Simulation summary

4H-SiC (P63mc), started as P63mc by SevenNet-l3i5+D3(BJ) (machine-learned potential) -> energy relative to the R3m structure 1.22 meV/atom